Calculated properties

formula & symmetry & method & remark & result & observed \\
\hline
rock-salt BaS & Fm-3m & DFT-PBEsol & - & bulk modulus B_0 47 GPa & bulk modulus = 55.6 GPa \\
InGaAsP3 & P3m1 & LAK & doubtful: it includes the strain energy of another functional's geometry & enthalpy of formation -0.12 eV per atom & - \\